First-principles data

formula  system  method  remark  electron-impact total ionization cross section (TICS) at 10 eV [Å²]  electron-impact total ionization cross section (TICS) at 12 eV [Å²]  electron-impact total ionization cross section (TICS) at 15 eV [Å²]  electron-impact total ionization cross section (TICS) at 20 eV [Å²]  electron-impact total ionization cross section (TICS) at 30 eV [Å²]  electron-impact total ionization cross section (TICS) at 50 eV [Å²]
gaseous GaMe3(PH3)  name: trimethyl(phosphine)gallium  binary-encounter-Bethe (BEB) theory on G0W0 levels//ωB97X-D3(BJ)  not checked against measurements  0.227  1.02  3.06  7.55  13.5  17.9
gaseous RuCl(OH)  name: chloro(hydroxo)ruthenium  binary-encounter-Bethe (BEB) theory on G0W0 levels//ωB97X-D3(BJ)  not checked against measurements  0.0268  0.496  2.12  4.69  8.01  10.7
gaseous AuMe(CNMe)  name: methyl(methyl isocyanide)gold  binary-encounter-Bethe (BEB) theory on G0W0 levels//ωB97X-D3(BJ)  not checked against measurements  0.309  1.50  3.70  7.41  12.7  16.8
gaseous AuCl(NH3)  name: amminechlorogold  binary-encounter-Bethe (BEB) theory on G0W0 levels//ωB97X-D3(BJ)  not checked against measurements  0.263  1.34  3.54  6.60  10.7  13.9
gaseous MnMe2  name: dimethylmanganese  binary-encounter-Bethe (BEB) theory on G0W0 levels//ωB97X-D3(BJ)  not checked against measurements  0.207  0.738  2.06  4.43  7.63  10.1
gaseous V(OMe)4  name: tetramethoxovanadium  binary-encounter-Bethe (BEB) theory on G0W0 levels//ωB97X-D3(BJ)  not checked against measurements  0.0775  0.816  2.73  7.58  14.8  21.4